compound, case, theory, remark, result
bare W(110) surface, "reaction [C4H7O]* + Hf(NEtMe)4 → NEtMe* + [C4H7O]Hf(NEtMe)3* (Hf(NEtMe)4 = tetrakis(ethylmethylamido)hafnium) at a full inhibitor layer of butanal (bound by butanal → C4H7O* + ½ H2; 4.0 per nm²), surface cell area 1.48 nm², p = 10 Pa", transition-state theory on r²SCAN+rVV10, "not checked against measurements; from a constrained structure, not a true saddle; the final products' energy is unknown; the top may be a constrained point on the way into the layer; with estimated vibrations", "log10(net TOF / s⁻¹) at 150 °C, without competing reactions -43.8; log10(net TOF / s⁻¹) at 250 °C, without competing reactions -36.8; log10(net TOF / s⁻¹) at 350 °C, without competing reactions -32.1"
"amorphous SiO2 with 4.1 OH per nm², carrying the product of O-H* + Mo(C6H6)2 → O-Mo(C6H6)(C6H6·H)*", "reaction Mo(C6H6)(C6H6·H)* + H2 → MoH(C6H6)(C6H6·H)* + H* (with that H on an atom that held the fragment, and then MoC12H14 leaves to the gas), surface cell area 1.45 nm², p = 10 Pa", transition-state theory on optB88-vdW//r²SCAN+rVV10, not checked against measurements; a lower path may exist; an upper limit; one patch of a glass that a learned potential made; the precursor's own reaction is doubtful; the slab has a lower form; with estimated vibrations, "log10(net TOF / s⁻¹) at 150 °C, without competing reactions -9.7; log10(net TOF / s⁻¹) at 250 °C, without competing reactions -6.2; log10(net TOF / s⁻¹) at 350 °C, without competing reactions -3.9; log10(net TOF / s⁻¹) at 450 °C, without competing reactions -2.2"